First-principles data

Q: What does DFT (r2SCAN) give for trigonal LaPdSbO$_{6}$ in P$\bar{3}$1c?
A: The electrons per atom (filled shells, Sb 5s) is 0.7, the band centre from the valence band top (filled shells, Sb 5s) is -7.59 eV, the electrons per atom (filled shells, Sb 5p) is 1.0, the band centre from the valence band top (filled shells, Sb 5p) is -4.48 eV, the electrons per atom (filled shells, O 2p) is 4.9 and the band centre from the valence band top (filled shells, O 2p) is -2.46 eV.

Task: estimate the DFT (r2SCAN) result for ScIrGe in P-62m.
Answer: electrons per atom (filled shells, Ge 4p) 3.1 and band centre from the Fermi level (filled shells, Ge 4p) -3.67 eV

Task: estimate the r²SCAN+rVV10 result for orthorhombic Ra(H$_{2}$S)(SH)$_{2}$ in Pmc2$_{1}$.
Answer: electrons per atom (filled shells, H 1s) 0.6, band centre from the valence band top (filled shells, H 1s) -5.27 eV, electrons per atom (filled shells, S 3p) 4.9 and band centre from the valence band top (filled shells, S 3p) -1.73 eV

Q: What does r²SCAN+rVV10 give for tetragonal Ba$_{2}$IrBiN in P4/mmm?
A: The electrons per atom (filled shells, Bi 6p) is 4.3, the band centre from the Fermi level (filled shells, Bi 6p) is -1.58 eV, the electrons per atom (filled shells, N 2p) is 4.2 and the band centre from the Fermi level (filled shells, N 2p) is -4.68 eV.

Q: What does DFT (r2SCAN) give for orthorhombic HfAsTe in Immm?
A: The electrons per atom (filled shells, Hf 5d) is 3.1, the band centre from the Fermi level (filled shells, Hf 5d) is -2.81 eV, the electrons per atom (filled shells, As 4s) is 1.6, the band centre from the Fermi level (filled shells, As 4s) is -10.94 eV, the electrons per atom (filled shells, As 4p) is 3.6 and the band centre from the Fermi level (filled shells, As 4p) is -3.09 eV.

Q: What does r²SCAN+U give for orthorhombic RbCuAlF$_{6}$ in Pnma?
A: The electrons per atom (filled shells, Rb 4p) is 6.0, the band centre from the valence band top (filled shells, Rb 4p) is -7.69 eV, the electrons per atom (filled shells, Cu 3d) is 9.1, the band centre from the valence band top (filled shells, Cu 3d) is -2.71 eV, the electrons per atom (filled shells, Al 3p) is 0.5 and the band centre from the valence band top (filled shells, Al 3p) is -4.42 eV.

Q: What does r²SCAN+rVV10 give for triclinic Rb$_{2}$AgAsS$_{4}$ in P$\bar{1}$?
A: The electrons per atom (filled shells, Rb 4p) is 6.0, the band centre from the valence band top (filled shells, Rb 4p) is -10.32 eV, the electrons per atom (filled shells, Ag 4d) is 9.8, the band centre from the valence band top (filled shells, Ag 4d) is -2.83 eV, the electrons per atom (filled shells, As 4s) is 1.4 and the band centre from the valence band top (filled shells, As 4s) is -12.88 eV.

Q: What does DFT (r2SCAN) give for monoclinic BaCuInP$_{2}$ in C2/m?
A: The electrons per atom (filled shells, In 5p) is 1.9, the electrons per atom (filled shells, P 3p) is 4.3 and the band centre from the valence band top (filled shells, P 3p) is -3.11 eV.

Task: estimate the DFT (r2SCAN) result for monoclinic ordered Na$_{1.5}$Li$_{0.5}$HfO$_{3}$ in C2/m.
Answer: electrons per atom (filled shells, Hf 5d) 1.8, band centre from the valence band top (filled shells, Hf 5d) -2.58 eV, electrons per atom (filled shells, O 2p) 5.1 and band centre from the valence band top (filled shells, O 2p) -1.52 eV

Task: estimate the DFT (r2SCAN) result for tetragonal LaNb$_{2}$Os$_{2}$ in I4/mmm.
Answer: electrons per atom (filled shells, Os 5d) 6.9 and band centre from the Fermi level (filled shells, Os 5d) -2.72 eV

Task: estimate the DFT (r2SCAN) result for Mg2Pd4Zn3 in C2/m.
Answer: electrons per atom (filled shells, Pd 4d) 9.6, band centre from the Fermi level (filled shells, Pd 4d) -3.22 eV, electrons per atom (filled shells, Zn 3d) 10 and band centre from the Fermi level (filled shells, Zn 3d) -7.43 eV

Q: What does DFT (r2SCAN) give for tetragonal La$_{2}$Pd$_{4}$Ga$_{3}$Bi in P$\bar{4}$m2?
A: The electrons per atom (filled shells, La 5d) is 1.9, the band centre from the Fermi level (filled shells, La 5d) is -2.49 eV, the electrons per atom (filled shells, La 4f) is 0.2, the band centre from the Fermi level (filled shells, La 4f) is -1.85 eV, the electrons per atom (filled shells, Pd 4d) is 9.3 and the band centre from the Fermi level (filled shells, Pd 4d) is -3.39 eV.

Task: estimate the DFT (r2SCAN) result for rhombohedral Sc$_{8}$PTe$_{3}$Se$_{3}$ in R$\bar{3}$m.
Answer: electrons per atom (filled shells, Te 5p) 4.7, band centre from the Fermi level (filled shells, Te 5p) -4.17 eV, electrons per atom (filled shells, Se 4p) 4.7 and band centre from the Fermi level (filled shells, Se 4p) -5.28 eV

Q: What does DFT (r2SCAN) give for cubic V$_{6}$IrGa in Pm$\bar{3}$?
A: The electrons per atom (filled shells, Ga 4p) is 2.7 and the band centre from the Fermi level (filled shells, Ga 4p) is -3.16 eV.

Task: estimate the DFT (r2SCAN) result for rhombohedral PrAlH$_{6}$ in R$\bar{3}$m.
Answer: electrons per atom (filled shells, Pr 5d) 1.8, band centre from the valence band top (filled shells, Pr 5d) -2.66 eV, electrons per atom (filled shells, Al 3p) 1.8, band centre from the valence band top (filled shells, Al 3p) -3.30 eV, electrons per atom (filled shells, H 1s) 1.2 and band centre from the valence band top (filled shells, H 1s) -2.69 eV

Q: What does DFT (r2SCAN) give for orthorhombic Ta$_{5}$Si in Cmmm?
A: The electrons per atom (filled shells, Ta 5d) is 4.0, the band centre from the Fermi level (filled shells, Ta 5d) is -1.98 eV, the electrons per atom (filled shells, Si 3p) is 3.0 and the band centre from the Fermi level (filled shells, Si 3p) is -3.62 eV.

Q: What does DFT (r2SCAN) give for perovskite-type RbNbO3 in Amm2?
A: The electrons per atom (filled shells, Rb 4p) is 5.9, the band centre from the valence band top (filled shells, Rb 4p) is -8.21 eV, the electrons per atom (filled shells, Nb 4d) is 2.6, the band centre from the valence band top (filled shells, Nb 4d) is -3.27 eV, the electrons per atom (filled shells, O 2p) is 4.9 and the band centre from the valence band top (filled shells, O 2p) is -2.05 eV.

Q: What does r²SCAN+U give for monoclinic Ag$_{2}$NiSnF$_{8}$ in P2/m?
A: The electrons per atom (filled shells, Ag 4d) is 9.9, the band centre from the valence band top (filled shells, Ag 4d) is -0.87 eV, the electrons per atom (filled shells, Ni 3d) is 8.1, the band centre from the valence band top (filled shells, Ni 3d) is -3.20 eV, the electrons per atom (filled shells, Sn 5s) is 0.5 and the band centre from the valence band top (filled shells, Sn 5s) is -8.55 eV.

Q: What does DFT (r2SCAN) give for triclinic Li$_{8}$NbO$_{6}$ in P$\bar{1}$?
A: The electrons per atom (filled shells, Nb 4d) is 2.9, the band centre from the valence band top (filled shells, Nb 4d) is -5.23 eV, the electrons per atom (filled shells, O 2p) is 5.3 and the band centre from the valence band top (filled shells, O 2p) is -5.24 eV.

Q: What does DFT (r2SCAN) give for monoclinic WNiRh$_{6}$ in C2/m?
A: The electrons per atom (filled shells, W 5d) is 4.7, the band centre from the Fermi level (filled shells, W 5d) is -3.52 eV, the electrons per atom (filled shells, Ni 3d) is 8.8, the band centre from the Fermi level (filled shells, Ni 3d) is -1.71 eV, the electrons per atom (filled shells, Rh 4d) is 8.2 and the band centre from the Fermi level (filled shells, Rh 4d) is -3.17 eV.

Q: What does DFT (r2SCAN) give for orthorhombic Zr$_{2}$TiNiIr$_{2}$Al$_{3}$ in Amm2?
A: The electrons per atom (filled shells, Ir 5d) is 8.0, the band centre from the Fermi level (filled shells, Ir 5d) is -3.33 eV, the electrons per atom (filled shells, Al 3p) is 2.4 and the band centre from the Fermi level (filled shells, Al 3p) is -3.16 eV.

Task: estimate the r²SCAN+rVV10 result for C5H7BrO2Pd in P-1.
Answer: electrons per atom (filled shells, O 2p) 4.4, band centre from the valence band top (filled shells, O 2p) -3.90 eV, electrons per atom (filled shells, Br 4p) 5.4 and band centre from the valence band top (filled shells, Br 4p) -2.17 eV

Q: What does DFT (r2SCAN) give for orthorhombic RaFeN$_{3}$ in Cmcm?
A: The electrons per atom (filled shells, Fe 3d) is 6.3, the band centre from the valence band top (filled shells, Fe 3d) is -3.34 eV, the electrons per atom (filled shells, N 2p) is 3.8 and the band centre from the valence band top (filled shells, N 2p) is -4.87 eV.

Task: estimate the r²SCAN+rVV10 result for monoclinic C$_{22}$H$_{8}$I$_{2}$O$_{2}$ in P2$_{1}$/c.
Answer: electrons per atom (filled shells, I 5p) 4.9 and band centre from the valence band top (filled shells, I 5p) -1.85 eV